Calculated properties

r²SCAN+U (U by linear response) gives NiFeO(PO4) [C2/c, No. 15] (element: Ni) a band gap by r2SCAN with its own U alone of 3.19 eV.

r²SCAN+U (U by linear response) predicts that V8O7F2 [P-3m1] (element: V) has a band gap by r2SCAN with its own U alone of 4.68 eV.